MS2 predicts that ordered ScSi₀.₅Ge₀.₅Se₃ [R3] (remark: doubtful: it includes the strain energy of another functional's geometry) has an enthalpy of mixing ΔH_mix from the R-3 end members ScSiSe₃ and ScGeSe₃ of 2.362 meV per atom.